Calculations on Li2SiF6 (P-31m) with an optimally tuned hybrid (PBE-based) yield a calculated E<sub>g</sub>^dir − E<sub>g</sub> (optimally tuned hybrid) of 0.05 eV, an optimally tuned α<sub>SR</sub> of 47.2 % and a spatial spread of the Wannier orbital on which the hybrid functional is tuned of 0.53 Å².

With an optimally tuned hybrid (PBE-based, with a spin-orbit correction), we obtain for SrCa3S4 (Pm-3m) a calculated E<sub>g</sub>^dir − E<sub>g</sub> (optimally tuned hybrid) of 0.00 eV.

Calculations on CsYW2O8 (P4/nnc) with an optimally tuned hybrid (PBE-based, with a spin-orbit correction) yield a calculated E<sub>g</sub>^dir − E<sub>g</sub> (optimally tuned hybrid) of 0.04 eV.

Calculations on Tl<sub>3</sub>TaS<sub>4</sub> (I-43m) with an optimally tuned hybrid (PBE-based, with a spin-orbit correction) yield a calculated E<sub>g</sub>^dir − E<sub>g</sub> (optimally tuned hybrid) of 0.25 eV.

With an optimally tuned hybrid (PBE-based, with a spin-orbit correction), we obtain for Cs2LiScI6 (Fm-3m) a calculated E<sub>g</sub>^dir − E<sub>g</sub> (optimally tuned hybrid) of 0.00 eV.

Calculations on epsilon-gallium selenide with an optimally tuned hybrid (PBE-based, with a spin-orbit correction) yield a calculated E<sub>g</sub>^dir − E<sub>g</sub> (optimally tuned hybrid) of 0.00 eV.

With an optimally tuned hybrid (PBE-based, with a spin-orbit correction), we obtain for RbCu2I3 (Cmcm) a calculated E<sub>g</sub>^dir − E<sub>g</sub> (optimally tuned hybrid) of 0.00 eV.

With an optimally tuned hybrid (PBE-based, with a spin-orbit correction), we obtain for defect chalcopyrite cadmium gallium telluride (I-4) a calculated E<sub>g</sub>^dir − E<sub>g</sub> (optimally tuned hybrid) of 0.07 eV.